Calculated properties

Ru3Ni [P-6m2], (11-20) surface plane, 5.3 Å thin film
functional: r²SCAN
remark: doubtful
net magnetic moment: 0.4 μB/atom

NiF3 [R-3], (11-20) surface plane, 7.2 Å thin film
functional: vdW-DF
net magnetic moment: 0.2 μB/atom

ScFeCo2Sb2 [Pmn2_1], (010) surface plane, 8.2 Å thin film
functional: r²SCAN
net magnetic moment: 0.8 μB/atom

AgRh3Ni5 [Fmm2]
functional: MS-B86bl
net magnetic moment: 0.7 μB/atom

Fe2Pd3Au [P4/mmm], (110) surface plane, 3.9 Å thin film
functional: r²SCAN
net magnetic moment: 1.3 μB/atom

MgMnSi [P4/nmm], (100) surface plane, 3.8 Å thin film
functional: LDA
net magnetic moment: 1.0 μB/atom

FeCo2Pt5Ni2 [P4/mmm], (110) surface plane, 5.7 Å thin film
functional: HSE
remark: doubtful: the cells may be in different spin or electronic states, so their differences needn't come from the stated change
net magnetic moment: 1.2 μB/atom

Mn3Zn2Ga2 [C2/m], (100) surface, 4.5 Å film
functional: r²SCAN
net magnetic moment: 1.4 μB/atom

EuIn4, (110) slab, ~9 Å thick
functional: HSE
net magnetic moment: 1.4 μB/atom

VMnFeAl [F-43m], (110) surface, 4.0 Å film
functional: r²SCAN
remark: doubtful
net magnetic moment: 0.8 μB/atom

Rb2CoF4 [I4/mmm], (001) surface, 13.7 Å film
functional: BLYP
net magnetic moment: 0.4 μB/atom

Mn2ZnGa [Fm-3m], (110) surface plane, 4.1 Å thin film
functional: GGA-PBEsol
net magnetic moment: 1.5 μB/atom